{"formula": "silicon", "case": "Ni substitutional (NiSi), zero net charge", "xc": "r2SCAN meta-GGA", "remark": "rough, as its electronic state depends on the k-points; rough, as an atom is too loosely held to be harmonic", "stretching force constant between Ni and Si (the 2 nearest Si) [eV/Å²]": 7.9, "stretching force constant between Ni and Si (the 3rd to 4th nearest Si) [eV/Å²]": 5.7}
{"formula": "amorphous In-Ga-Zn oxide (In:Ga:Zn = 5:1:6)", "case": "Ga atom (neighbours O at 1.81, 1.85, 1.93, 1.95 and 2.09 Å; nearest metal In at 3.02 Å), defect-free, quenched sample 4", "xc": "LAK ΔSCF on r2SCAN geometries", "remark": "not checked against measurements; a learned potential made the glass", "core-level Ga 2p binding-energy shift (relative to its element's mean in the defect-free film) [eV]": -0.19}
{"formula": "gas-phase ion-pair formation e⁻ + SnF4(OMe2) → SnF4⁻ + Me2O⁺ + e⁻", "xc": "ωB97M-V//ωB97X-D3(BJ)", "remark": "not checked against measurements", "thermochemical threshold energy at 0 K [eV]": 8.18}
{"formula": "the gas-phase dissociative ionization e⁻ + Se(CF3) → Se⁺ + CF3 + 2 e⁻", "xc": "r2SCAN-D4//ωB97X-D3(BJ)", "remark": "not checked against measurements", "thermochemical threshold energy at 0 K [eV]": 12.37}
{"formula": "SiH2Cl2 + H → SiH2Cl + HCl abstraction transition state in the gas phase", "case": "doublet pathway", "xc": "ωB97X-D3(BJ)", "Si-Cl distance (breaking bond) [Å]": 2.97, "Si-Cl Mayer bond order (breaking bond)": 0.25, "H-Cl distance (forming bond) [Å]": 1.66, "H-Cl Mayer bond order (forming bond)": 0.38}
{"formula": "the aqueous reaction CH3C(O)OOH + GeH(GeH3)2(SiH3) → CH3COOH + Ge(OH)(GeH3)2(SiH3)", "case": "undissociated molecules at 1 mol/L in pure water, no explicit solvent", "xc": "r2SCAN-D4/SMD//B3LYP-D4", "remark": "checked against only a few measurements", "Gibbs energy of reaction at 25 °C [kJ/mol]": -336.8}
{"formula": "methyl-terminated OSG (SiCOH) with Me/Si ≈ 0.33 (Si30C10O55H30 cell)", "case": "one NH3 molecule, energetically preferred site in one glass model, centered 2.8 Å from the nearest atom of the unperturbed network, closest approach H–O at 2.44 Å", "xc": "r2SCAN+rVV10", "remark": "not checked against measurements; the glass is a bond-switching model", "solution energy (from the free gas, negative if bound) [eV]": -0.44, "zero-point correction to the solution energy [eV]": 0.05}
{"formula": "tetragonal (P42/nmc) ZrO2 with Gd on 12.5% of the cation sites and compensating vacancies on 3.12% of the O sites", "case": "clamped to the polar phase's (001) plane at 0% biaxial strain, in its own lowest orientation, one quasi-random Zr28Gd4O62 cell", "xc": "r2SCAN meta-GGA", "remark": "the same calculation in r2SCAN+rVV10 missed its lab check; the tetragonal cell is distorted, and is tetragonal only on average", "mean static permittivity (at fixed strain)": 33.9, "static permittivity normal to the film (at fixed strain, with its fourfold axis in the film's plane)": 36.9, "lowest principal static permittivity (at fixed strain)": 23.9, "middle principal static permittivity (at fixed strain)": 36.8, "highest principal static permittivity (at fixed strain)": 40.9}
{"formula": "HF adsorbed on hydroxylated m-HfO2(001), 7.6 bridging OH nm⁻²", "case": "undissociated, 0.95 molecules/nm²", "xc": "r2SCAN+rVV10", "remark": "at best metastable, as a reacted form is lower in r2SCAN+rVV10", "deformation energy of the surface [eV]": 0.47, "deformation energy of the adsorbate [eV]": 0.19, "interaction energy of the deformed adsorbate and surface [eV]": -1.45, "nonlocal dispersion term of the adsorption energy [eV]": -0.12, "zero-point energy change on adsorption [eV]": 0.07, "highest harmonic wavenumber of the adsorbate [cm-1]": 2404}
{"formula": "sapphire (alumina)", "case": "C-C pair (CAl–CAl), q = -4, point group C1", "xc": "RPBE at r2SCAN's lattice", "bond length C-C (at the defect) [Å]": 1.306}
{"formula": "Al2O3 on InGaZnO4 (both amorphous)", "case": "In atom (bonded to 6 O at 2.07 to 2.36 Å; 2.8 Å from the defect's centre; 0.5 Å into the amorphous Al2O3 from the interface) at an O vacancy with added N (charge +3; spin moment 2 μB; 2.2 Å into the amorphous Al2O3 from the interface) in a stack", "xc": "r2SCAN ΔSCF on HSE06 geometries", "remark": "atoms' shifts narrowly missed their lab check; one small model of the interface; the mean of any spin-split line; includes a wider rearrangement of the stack; atoms move off their sites; the band offset between the layers probably has the wrong sign", "core-level In 3d binding-energy shift (relative to the mean line inside the amorphous InGaZnO4 without the defect) [eV]": 1.32}
{"formula": "reaction GaCl(OH2)⁺(g) → Ga(OH2)(g) + Cl⁺(g)", "xc": "ωB97M-V//ωB97X-D3(BJ)", "remark": "not checked against measurements", "dissociation energy at 0 K [eV]": 9.19}
{"formula": "a-InGaO (In:Ga = 2:1)", "case": "O atom (bonded to 3 In and 1 Ga; 3.23 Å from the defect) at an O vacancy (charge 0; the missing O was bonded to 1 In and 2 Ga; nearest metals Ga at 2.0 Å, In at 2.1 Å, Ga at 2.3 Å, In at 2.4 Å and In at 3.2 Å)", "xc": "r2SCAN meta-GGA", "remark": "such values missed their lab check; a learned potential made the glass", "quadrupole coupling C_Q of ¹⁷O [MHz]": -2.21, "field-gradient asymmetry η": 0.82}
{"formula": "4H-silicon carbide", "case": "H-Ge pair (H_i–Ge_Si), 4H polytype, charge 0, spin 1/2, on the quasi-cubic site of Si, about Cs symmetry, nucleus: Ge with 4 C at 1.95 to 1.96 Å, part of the defect, 2.5 Å from the atom with the most spin", "xc": "HSE06 hybrid DFT", "remark": "this charge is never the stable one", "quadrupole coupling eQVzz/h of ⁷³Ge [MHz]": -1.87, "field-gradient asymmetry η": 0.29, "net spin on the atom (in its Voronoi cell) [electrons]": 0.004, "net s spin on the atom (in its PAW sphere) [electrons]": 0.002, "net p spin on the atom (in its PAW sphere) [electrons]": 0.002}
{"formula": "bare Rh(111)", "case": "C atom (in CH3AlCl; bonded to 3 H and Al) of reacted AlMe2Cl (split into CH3AlCl (on Rh) and CH3 (on Rh)), coverage 1.01 per nm²", "xc": "r2SCAN+rVV10", "remark": "other products may be lower", "bond length C-H [Å]": 1.09, "bond length C-Al [Å]": 1.95, "height above the adsorbate-free surface's top heavy atom [Å]": 3.8}
{"formula": "WN", "sg": "Pm-3m", "case": "dissolved Au, rich limits set by the pure elements or spontaneous vacancies, ignoring other compounds", "xc": "optB86b-vdW on r2SCAN geometries", "remark": "not checked against measurements", "equilibrium activation energy of diffusion as an interstitial, from its most stable site (W-rich) [eV]": 4.31, "equilibrium activation energy of diffusion as an interstitial, from its most stable site (N-rich) [eV]": 4.66}
{"formula": "tungsten carbide", "sg": "P-6m2", "case": "Ru impurity, rich conditions defined by equilibrium with the elemental solids or by vacancy formation energies falling to zero, other intermetallic or compound phases disregarded", "xc": "RPBE on r2SCAN geometries", "remark": "the same calculation in r2SCAN missed its lab check; this route is in doubt", "equilibrium activation energy of diffusion by C vacancies, from its most stable site (W-rich) [eV]": 10.24, "equilibrium activation energy of diffusion by C vacancies, from its most stable site (C-rich) [eV]": 11.45}
{"formula": "H-covered AlN(0001)", "case": "reaction GeH4(g) + H* → GeH3* + H2(g) (exchange with a surface group; the molecule's H atom bonds to the surface group's H atom, and the rest of the molecule stays on the surface) at a surface Al atom, H on three top atoms in four, 1.00 nm² cell", "xc": "rev-vdW-DF2//r2SCAN+rVV10", "remark": "not checked against measurements", "activation barrier (from the adsorbed state) [eV]": 0.94, "transition-state energy (relative to the separated reactants) [eV]": 0.05, "reverse barrier (from the adsorbed products) [eV]": 1.16}
{"formula": "CN adsorbed on Si-terminated tetragonal MoSi2(112)", "case": "slab area 1.24 × 10⁻¹⁴ cm² per cell", "xc": "RPBE//rev-vdW-DF2", "remark": "not checked against measurements; the surface itself rearranges; at best metastable in rev-vdW-DF2; lies above a mixture of thinner and denser layers in rev-vdW-DF2", "mean formation energy per adsorbate (6.5 per nm², against CH4(g), NH3(g) and H2(g)) [eV]": 3.07}
{"formula": "amorphous phase of InGaZnO4 (270 K/ps quench)", "case": "Zn atom (neighbours O at 1.85, 1.88, 2.08 and 2.09 Å; nearest metal In at 3.10 Å; 2.75 Å from the defect) at interstitial H (charge +1; as a hydroxyl; nearest metals In at 2.4 Å, In at 2.6 Å, Zn at 2.8 Å, Zn at 2.8 Å and Ga at 2.8 Å)", "xc": "HSE06 ΔSCF on r2SCAN geometries", "remark": "not checked against measurements; a learned potential made the glass; without the cell's charged background, about 0.2 eV higher per unit of positive charge", "core-level Zn 2p binding-energy shift (relative to its element's mean in the defect-free film) [eV]": -0.05}
{"formula": "the reaction Ni(acac)2* → Ni(CH3C(O)CC(CH3)O)(acac)* + H* on Al/Ni-terminated NiAl(110) precovered with 7.3 CH3 per nm²", "case": "1.64 nm² cell, acac: acetylacetonate", "xc": "harmonic transition-state theory on RPBE//rev-vdW-DF2", "remark": "may be too fast, as any rise to the separated fragments isn't counted; the reactant is unbound in this method, so this means little", "log10 of the forward rate constant in s⁻¹ (200 °C)": -27.2, "log10 of the forward rate constant in s⁻¹ (300 °C)": -20.5, "log10 of the forward rate constant in s⁻¹ (400 °C)": -15.8}
{"formula": "bare W(110) surface", "case": "MoF6 adsorbed on a full inhibitor layer of acetic acid (bound by AcOH → C2H3O2* + ½ H2; 7.4 per nm²), less one molecule per cell,, in-plane cell area 1.48 nm², pressure of the gas 10 Pa", "xc": "transition-state theory on r2SCAN+rVV10", "remark": "not checked against measurements; each molecule is taken to wait as the bound ion; the adsorbed precursor is ionized, so this holds only at about one per cell; with estimated vibrations", "log10 of the equilibrium fractional coverage by the intact molecule, ignoring reactions (400 °C)": 0.0}
{"formula": "non-crystalline Ga2O3", "case": "O atom (bonded to 3 Ga at 1.86 to 2.16 Å), melt-quench model no. 4, without defects", "xc": "LAK on r2SCAN geometries", "remark": "such values missed their lab check; a learned potential made the glass", "quadrupole coupling C_Q of ¹⁷O [MHz]": 3.21}
{"formula": "isolated system of one neutral selenium atom and one neutral yttrium atom", "case": "energy: CM frame, scattering: classical, potential: repulsive part, state: lowest found", "xc": "scalar-relativistic ωB97M-V", "remark": "not checked against measurements", "momentum-transfer cross section (at 100 eV) [Å²]": 4.73, "momentum-transfer cross section (at 300 eV) [Å²]": 2.86, "momentum-transfer cross section (at 1000 eV) [Å²]": 1.50, "momentum-transfer cross section (at 3000 eV) [Å²]": 0.795}